Computed values

Crystal & Symmetry & Case & Functional & Remark & Result \\
\hline
the reaction COOH* → CO2* + H* on Ru/Si-terminated CsCl-type RuSi(110) & - & - & harmonic transition-state theory on RPBE//rev-vdW-DF2 & - & log10 of the rate constant of the forward reaction in s⁻¹ at 200 °C 2.5; log10 of the rate constant of the forward reaction in s⁻¹ at 300 °C 4.3; log10 of the rate constant of the forward reaction in s⁻¹ at 400 °C 5.6; log10 of the reverse rate constant in s⁻¹ at 300 °C, per site at unit coverages -2.1 \\
tetragonal BaTiO3 & P4mm & Ge on Ba's site & DD-RSH-CAM & the perfect host is probably unstable at 0 K; a further charge may be stable & max. stable charge state q 2 e; minimum stable charge q_min 0.00 e \\
CoSi2 & - & close-packed ledge of type A, with a fourfold microfacet, on (111)-oriented surfaces, CaF2-type, unreconstructed vicinal (113), 5.4 Å wide terraces terminated by a complete Si-Co-Si trilayer, monolayer-high step, lowest-energy edge (PBEsol, midpoint of the chemical potential range), 1 extra Si per period beyond the bulk and terrace composition, least coordinated atom Si (CN = 5), at the Co site with CN = 7 within 2.76 Å & PBEsol & - & outward relaxation perpendicular to the vicinal surface relative to the bulk-terminated position 0.03 angstrom; average bond length change relative to bulk -0.9 %; centroid of the occupied d-projected DOS with respect to E_F -2.38 eV \\
amorphous In-Ga-Zn oxide (In:Ga:Zn = 3:2:1) & - & Ga atom (neighbours O at 1.84, 1.87 and 1.87 Å; nearest metal Ga at 3.17 Å; 1.9 Å from the defect) with the most spin in its sphere at an O vacancy (charge +1; the missing O was bonded to 1 In, 1 Ga and 1 Zn; nearest metals Ga at 1.9 Å, Zn at 2.5 Å, In at 2.6 Å, In at 3.1 Å and Ga at 3.4 Å) & LAK on r²SCAN geometries & not checked against measurements; a learned potential made the glass; it may ionize in a larger cell; the isotropic part lacks core polarization; this form is never the stable one in HSE06 & a_iso for ⁶⁹Ga 2649 MHz; ⁶⁹Ga hyperfine tensor eigenvalue closest to zero 2573 MHz; ⁶⁹Ga hyperfine tensor eigenvalue of second-largest magnitude 2575 MHz; principal value of A(⁶⁹Ga) with the largest magnitude 2799 MHz \\
HF-mediated Ga–P bond scission in the GaP model cluster Ga(OH)2(H2O)-PH2 in water & - & no further explicit waters, etchant at 1 mol/L, a path on which the metal first binds the new group & DLPNO-CCSD(T)/CBS//B3LYP-D4 plus ωB97M-V/SMD solvation & this method missed its lab check; the change with temperature is unreliable; the metal has fewer neighbors than in many solids, so may react far more easily than its film; the metal may hold too few waters; ωB97M-V's barriers on metals are below measured ones & log10 of the Eyring rate constant per bond (s⁻¹) at 80 °C and 1 M etchant 0.6 \\
LiIrGa2 & Fm-3m & r2SCAN structure & LAK + Boltzmann transport with a constant mean free path & not checked against measurements & transverse ordinary magnetoresistance Δρ/ρ_0 (three-axis mean, B × mean free path = 100 T·nm) 0.36 %; transverse ordinary magnetoresistance Δρ/ρ_0 (three-axis mean, B × mean free path = 1000 T·nm) 14 %; three-axis-averaged longitudinal orbital magnetoresistance at Bλ = 100 T·nm 0.29 %; three-axis-averaged longitudinal orbital magnetoresistance at Bλ = 1000 T·nm 11 % \\
initially bare TiN(100) after substitution of 5.6 N/nm² by O & - & removal of one surface atom as Ti(g), cell area 0.71 nm² & RPBE//r²SCAN+rVV10 & not checked against measurements; an upper bound & minimum removal energy over the sites sampled, any ligands coming from the surface 6.45 eV \\
amorphous In-Ga-Zn oxide (In:Ga:Zn = 1:2:1) & - & Ga atom (bonded to 4 O at 1.82 to 1.87 Å) (the lower in coupling of 2 such), defect-free, quenched sample 3 & LAK on r²SCAN geometries & such values missed their lab check; a learned potential made the glass & ⁷¹Ga quadrupolar coupling constant C_Q -10.4 MHz \\